[r2SCAN] Mg₄Zn₂CdO₇ (magnesium zinc cadmium oxide) in No. 12: Zn–neighbour distance averaged over the 6 closest atoms = 2.159 Å, Cd–neighbour distance averaged over the 6 closest atoms = 2.248 Å
[PBEsol] Ni₂O₈SiTiZn₂ in No. 44: Zn–neighbour distance averaged over the 6 closest atoms = 2.086 Å
[r2SCAN] Mg₂O₈SiSnZn₂ in No. 44: Zn–neighbour distance averaged over the 6 closest atoms = 2.110 Å
[r2SCAN] Ca₁₀ZnCdO₁₂ (calcium zinc cadmium oxide) in No. 12: Zn–neighbour distance averaged over the 6 closest atoms = 2.307 Å, Cd–neighbour distance averaged over the 6 closest atoms = 2.394 Å
[PBEsol] Cd₂CuGe₂O₈Zn in No. 6: Zn–neighbour distance averaged over the 6 closest atoms = 2.189 Å, Cu–neighbour distance averaged over the 6 closest atoms = 2.162 Å
[PBE] GeO₃Zn in No. 15: Zn–neighbour distance averaged over the 6 closest atoms = 2.262 Å